Computed values

Q: What does optB88-vdW give for La2Rh (R-3m) (-0.8% biaxial strain in the (0001) plane)?
A: The theoretical band gap is 0.00 eV.